orthorhombic ordered Ga0.75Al0.25P0.5As0.5 [Cmm2, No. 35] | HSE | calculated maximum bandgap in the neighbourhood of the Fermi energy 1.918 eV | calculated occupied-unoccupied gap 1.918 eV
WMo2Se4Te2, two-dimensional (2D) nanosheet | HSE | calculated maximum bandgap in the neighbourhood of the Fermi energy 1.750 eV | calculated occupied-unoccupied gap 1.750 eV
monoclinic MgCdZnO3 [P2/m, No. 10], neutral Mg-on-Zn antisite defect (site 1 of 2), 24-atom supercell | B1WC | calculated maximum bandgap in the neighbourhood of the Fermi energy 1.986 eV | calculated occupied-unoccupied gap 1.986 eV
cadmium tin phosphide chalcopyrite, substitutional Sc on the Cd site, site fraction 1/8 | r²SCAN | calculated maximum bandgap in the neighbourhood of the Fermi energy 1.002 eV | calculated occupied-unoccupied gap 0.000 eV [measured: CdSnP2 (chalcopyrite, I-42d): band gap = 1.16 eV (300 K, direct, undoped)]
rhombohedral PbBrI [R-3m, No. 166], substitutional Te on the I site, site fraction 1/8 | r2SCAN+rVV10 | calculated maximum bandgap in the neighbourhood of the Fermi energy 1.799 eV | calculated occupied-unoccupied gap 0.000 eV
monoclinic ordered In0.2Al0.8As0.6Sb0.4 [Cm, No. 8], neutral In-on-As antisite defect (site 2 of 3), 30-atom supercell | r²SCAN (remark: doubtful: the moment doesn't fit the electron count, so bands are partly filled on this k-mesh) | calculated maximum bandgap in the neighbourhood of the Fermi energy 0.708 eV | calculated occupied-unoccupied gap 0.000 eV
cubic RbBaRhF6 [F-43m, No. 216] | GGA-PBEsol | calculated maximum bandgap in the neighbourhood of the Fermi energy 2.141 eV | calculated occupied-unoccupied gap 2.141 eV
tetragonal Y2GeMoO8 [I-4, No. 82] | DFT-LDA | calculated maximum bandgap in the neighbourhood of the Fermi energy 2.454 eV | calculated occupied-unoccupied gap 2.454 eV
2H-gallium(II) sulfide, substitutional B on the Ga site, site fraction 1/16 | DD-r2SCANH | calculated maximum bandgap in the neighbourhood of the Fermi energy 2.412 eV | calculated occupied-unoccupied gap 2.412 eV [measured: undoped GaS (P63/mmc): band gap = 2.5 eV]
Sc6ZnGeN8 [P-42m], P substituting for N (next to 1 Ge and 3 Sc), 1 in 16 | DD-RSH-CAM | calculated maximum bandgap in the neighbourhood of the Fermi energy 3.075 eV | calculated occupied-unoccupied gap 3.075 eV
Sb3AsSe6 [P21/m] | HSE06+D3(BJ) | calculated maximum bandgap in the neighbourhood of the Fermi energy 0.403 eV | calculated occupied-unoccupied gap 0.403 eV
zinc-blende InP [F-43m], Sb substituting for In, 1 in 16 | B1WC (remark: doubtful) | calculated maximum bandgap in the neighbourhood of the Fermi energy 0.791 eV [measured: undoped InP (F-43m): band gap = 1.34 eV (298 K)]
zinc-blende Si0.5Ge0.5, substitutional Ru on the Si site, site fraction 1/16 | HSE | calculated maximum bandgap in the neighbourhood of the Fermi energy 1.172 eV | calculated occupied-unoccupied gap 1.172 eV [measured: Si0.5Ge0.5 (alloy, amorphous): optical gap = 1.45 eV (film, hydrogenated a-Si,Ge:H, about 50 at.% Ge, glow discharge, Tauc plot)]
alpha-cristobalite beryllium fluoride [P4_12_12, No. 92] | GW (G0W0@r2SCAN) | calculated maximum bandgap in the neighbourhood of the Fermi energy 13.21 eV | calculated occupied-unoccupied gap 13.21 eV
ZrRuI6 [P31m], neutral Ru interstitial, 24-atom cell | TASK | calculated maximum bandgap in the neighbourhood of the Fermi energy 0.762 eV | calculated occupied-unoccupied gap 0.762 eV
monoclinic Ge2BiSb3Te8 [Cm, No. 8] | r2SCAN+rVV10 | calculated maximum bandgap in the neighbourhood of the Fermi energy 0.266 eV | calculated occupied-unoccupied gap 0.266 eV